Calculated properties

Q: What does r2SCAN give for Chevrel phase Mo6CaS8?
A: The mean interband ε2 from 800 to 2500 nm is 4.5.

Task: estimate the r2SCAN result for orthorhombic Al5Ni3Zr2 (Cmc21, orthorhombic).
Answer: mean interband ε2 from 800 to 2500 nm 33

Task: estimate the r2SCAN result for tetragonal Al2AuIr2NiTi2 (P-4m2, tetragonal).
Answer: mean interband ε2 from 800 to 2500 nm 32

Q: What does r2SCAN give for cubic InAgPdMg (F-43m, cubic)?
A: The mean interband ε2 from 800 to 2500 nm is 5.2.